The (100) surface of Ta3Pd [Cmmm] (5.2 Å film) was studied in r²SCAN+SOC, where its surface energy equals 2.75 J/m².

Within DFT-HSE06, the (100) facet of titanium monoboride [Cmcm, orthorhombic] (film 8.1 angstroms in thickness) (remark: doubtful: it includes the strain energy of another functional's geometry) is found to have a surface energy of 3.52 J/m².

The (001) facet of CrAl8 [I4/mmm, tetragonal] (film 7.8 angstroms in thickness) was studied in r²SCAN+rVV10, where its surface energy equals 1.37 J/m².

Within DFT-HSE06, the (110) surface of Rb2NaCrF6 [Fm-3m] (5.9 Å film) is found to have a surface energy of 0.44 J/m².

Within r²SCAN+rVV10, the (110) facet of WMo2Cr [P4/mmm, tetragonal] (film 4.3 angstroms in thickness) is found to have a surface energy of 3.35 J/m².

Within DFT-PBEsol, the (10-10) surface of CaMgIn [P-62m] (13.8 Å film) is found to have a surface energy of 0.91 J/m².

The (11-20) surface of Hf2NbMoC4 [R3m] (6.4 Å film) was studied in DFT-r2SCAN, where its surface energy equals 3.19 J/m².

Within DFT-PBEsol, the (11-20) facet of Sc4IrCu2In [R-3m, rhombohedral] (film 11.6 angstroms in thickness) is found to have a surface energy of 1.37 J/m².